First-principles data

When an arsenic-on-phosphorus substitution (AsP) in MoP (molybdenum phosphide) (P3m1) (site fraction 1/18) is calculated with PET-OMAD-S (machine-learned potential), the substitution energy is 1.06 eV. When a (001) slab of rock-salt TiC (8.6 Å thick) is calculated with WC, the density of states within about 0.2 eV of the Fermi level is 0.163 states/eV per atom. When a two-dimensional structure of HfVSe4 (hafnium vanadium selenide) (P2/m) (2-layer stack) is calculated with PBE+D3(BJ), the work function is 5.36 eV. We ran r²SCAN on the (11-20) surface of SrCuSb (P63/mmc) (4.5 Å film) and found that its electron affinity is 2.62 eV. We ran PBE on a two-dimensional structure of ordered Mo0.75W0.25PBr (remark: doubtful: the cell and its end members may not have kept one structure) and found that its energy of mixing from MoPBr and WPBr as such sheets is -2.584 meV/atom. When a (11-20) slab of LaNaOSe (R3m) (12.0 Å thick) is calculated with r²SCAN, the electron affinity is 2.03 eV. When HfVSi4 (hafnium vanadium silicide) (Amm2) is calculated with vdW-DF-C09, the density of states within about 0.2 eV of the Fermi level is 0.599 states/eV per atom. We ran PBEsol+D3 on a neutral cesium vacancy defect (VCs) in Cs2HgO2 (cesium mercury oxide) (I4/mmm) (-2% biaxial strain in the (001) plane, 25-atom supercell) and found that its net spin moment of the cell is 1 μB and its largest spin moment on one atom is 0.109 μB. When a sheet of VSSe (P3m1) (4 layers) is calculated with LDA (remark: doubtful), the work function is 5.08 eV. When a (001) slab of rock-salt PbTe (Fm-3m) (19.7 Å thick) is calculated with r²SCAN (remark: doubtful: it includes the strain energy of another functional's geometry), the surface energy is 0.21 J/m². When the (001) surface of Sr2CuO3 (Immm) (12.7 Å film) is calculated with r²SCAN (remark: doubtful: it includes the strain energy of another functional's geometry), the surface energy is 0.72 J/m². When a (100) slab of CsCNS (Pnma) (11.9 Å thick) is calculated with PBE0@PBE, the calculated smallest direct gap is 5.893 eV. We ran PBEsol on intermetallic PtAgCuZn (Pmm2) and found that its formation energy is -0.12 eV per atom. We ran r²SCAN on a neutral silicon vacancy defect (VSi) in sillimanite (Al2SiO5) (Pnma) (32-site supercell) (remark: doubtful) and found that its largest spin moment on one atom is 0.852 μB. When a neutral selenium vacancy defect (VSe) (site 2 of 6) in a sheet of Bi3SbSe6 (20-site supercell) is calculated with HSE06@PBE (remark: doubtful), the electron affinity is 4.45 eV. When a silver-on-ruthenium substitution (AgRu) (next to 8 Ru and 4 Ta) in ordered Ta0.5Nb0.5Ru3 (P4/mmm) (site fraction 1/24) is calculated with r²SCAN, the substitution energy is 0.88 eV. We ran vdW-DF on a slab cut parallel to the (111) plane of Ir (~11 Å thick) and found that its work function is 5.28 eV. When ordered CsPbCl1.5IBr0.5 (Pmmm) is calculated with LDA (remark: doubtful: the cell and its end members may not have kept one structure), the energy of mixing from Cs2Pb2Cl3Br3 and Cs2Pb2Cl3I3 in the Pmmm structure is 5.750 meV/atom. We ran PET-OMat-S (machine-learned potential) on NbScLiNa3N4 (Pm) and found that its formation energy is -0.66 eV per atom. When a (010) slab of YIn2GaN4 (yttrium indium gallium nitride) (Cm) (5.4 Å thick) is calculated with HSE06@PBE, the calculated band gap is 1.50 eV. We ran PBE on a (110) slab of intermetallic Ni2AuSn (Fm-3m) (4.4 Å thick) and found that its mean distance to the nearest neighbour is 2.621 Å, its distance between the film's outermost nuclei is 2.667 Å and its shortest distance between two atoms is 2.620 Å. When the (010) surface of Sn2Ge2SeTe3 (Cm) (4.3 Å film) is calculated with PBE, the surface energy is 0.15 J/m². We ran PET-OMAD-S+D3(BJ) (machine-learned potential) on Al6Y3In2ScN12 (P31m) and found that its formation energy is -1.18 eV per atom. We ran r²SCAN on a (11-20) slab of ZrHfCN (R3m) (8.2 Å thick) and found that its work function is 3.04 eV.